First-principles data

Formula & Space group & Theory & Remark & Calculated bandgap energy [eV] \\
\hline
DyAgO2 & R-3m & HSE & 4f levels left out & 3.7 \\